monoclinic ZrO2 in P21/c, Hg on Zr's site, net spin 0 μB at charge 0 and 1 μB at charge -1, in a metastable form at charge -1 by hybrid DFT (HSE06) (remark: one charge is never the lowest (negative U); such barriers missed their lab check, and real ones can be far lower) => classical barrier for electron capture at charge state 0 (configuration-coordinate diagram) 0.00 eV, activation barrier for capture of an electron at charge 0, Marcus model 0.00 eV
a-InGaZnO (In:Ga:Zn = 1:3:2), O atom (of a hydroxyl; neighbours Zn at 2.00 Å (which has 4 O), Zn at 2.06 Å (4 O), In at 2.26 Å (5 O); H at 1.000 Å; 1.0 Å from the defect) at interstitial H (charge +1; as a hydroxyl; nearest metals Zn at 2.5 Å, In at 2.5 Å, Ga at 2.5 Å, Zn at 2.6 Å and In at 2.7 Å), spectral broadening 1 eV, measured ZnO peak used as the energy calibration standard by r2SCAN with a full core hole (remark: such values missed their lab check; a learned potential made the glass) => O K-edge onset energy (σ = 0.25 Mb) 533.15 eV, center of gravity of the O K-edge absorption from 528 to 548 eV 539.79 eV, photon energy of the 1st of 3 absorption maxima at the oxygen K edge 534.2 eV, position of the 2nd of 3 oxygen K-edge absorption peaks 537.1 eV, O K-edge absorption peak energy (3rd of 3 peaks) 540.5 eV
a-InGaZnO (In:Ga:Zn = 2:1:1), In atom (neighbours O at 2.14, 2.15, 2.17, 2.17 and 2.41 Å; nearest metal Ga at 3.15 Å; 2.27 Å from the defect) at an O vacancy (charge +1; the missing O was bonded to 3 In and 1 Zn; nearest metals In at 2.1 Å, Zn at 2.2 Å, In at 2.3 Å, In at 2.5 Å and Ga at 3.3 Å) by DFT (r2SCAN) (remark: not checked against measurements; a learned potential made the glass; it may ionize in a larger cell; this method's Ga and In couplings were 30 to 70% too small in two measured radicals; the isotropic part lacks core polarization; this form is never the stable one in HSE06) => isotropic hyperfine constant A_iso of ¹¹⁵In 1284 MHz, smallest-magnitude principal value of the ¹¹⁵In hyperfine tensor 1260 MHz, A_mid(¹¹⁵In) (hyperfine principal value of intermediate magnitude) 1262 MHz, principal ¹¹⁵In hyperfine coupling constant of greatest magnitude 1328 MHz
polar orthorhombic HfO₂ in Pca2₁, N_O-V_O, lowest formation energy configuration for each q by hybrid DFT (HSE06) (remark: not checked against measurements) => defect relaxation volume in charge state -1 at EF = E_VBM 0.5 Å³, trace of the relaxation volume tensor for q = -1, EF at the CBM -0.9 Å³, ∂E^f/∂ε_biax, (001) plane, tensile ε > 0, q = -1, EF = VBM -34 meV/%, strain derivative of the defect formation energy under uniaxial tension along [100], charge state -1, Fermi level at the VBM 14 meV/%
otherwise clean Ge(001)-2×1 under −1.5% in-plane strain, reaction BH2* → BH* + H* (decomposition of an adsorbed fragment; the group's H moves to a surface Ge atom that is three or more bonds from its site, and its B atom bonds to a surface Ge atom that is two bonds from its site) at the two atoms of one dimer (Ge-BH2 and Ge-H), slab model with a 2.48 nm² lateral cell by r2SCAN+rVV10 (remark: not checked against measurements; a state with two lone dangling bonds may have a lower, spin-polarized form; the surface rearranged as it relaxed) => energy change of the reaction 0.46 eV
gaseous AlMe(nBu)⁺, singlet, cation of: butyl(methyl)aluminium by ωB97X-D3(BJ) => Hirshfeld atomic charge of Al 0.75 e, Hirshfeld fragment charge of the CH3 ligand -0.04 e, Hirshfeld charge on the butyl ligand 0.29 e
Al(N(CH₃)₂)F* → Al(N(CH₃)₂)* + F* on Al-terminated Al₃Ti(110) by rev-vdW-DF2 (remark: this method puts whole depositions too far uphill) => reaction energy at infinite separation of the adsorbed species 0.92 eV
a stack of orthorhombic Hf0.5Zr0.5O2 between W(001) electrodes with 6.0 more O per nm², interface 1 by DFT (r2SCAN) (remark: one small model of the interface; the same calculation in HSE06 failed its lab check on electron barriers) => hole Schottky barrier height at the metal/oxide interface 3.21 eV